{"formula": "CaCo₄Ge₄La", "sg": "P4/mmm", "case": "(101) surface, film thickness 14.8 Å", "xc": "r²SCAN+rVV10", "electronic density of states near the Fermi level (within about 0.2 eV) [states/eV per atom]": 0.536}
{"formula": "HgGeSb2", "sg": "I-42d", "case": "B substituting for Ge, 25% B", "xc": "HSE", "theoretical energy separation between the highest filled and lowest empty states [eV]": 0.000}
{"formula": "lanthanum iodide", "sg": "Cmcm", "case": "free-standing 2D crystal, 2 layers thick", "xc": "HISS", "electron affinity χ [eV]": 3.75}
{"formula": "KAg2PSe4", "sg": "I-42m", "case": "Ge substituting for P, 1 in 4", "xc": "r²SCAN+D3(BJ)", "theoretical maximum gap around the Fermi energy [eV]": 0.550, "theoretical energy separation between the highest filled and lowest empty states [eV]": 0.000}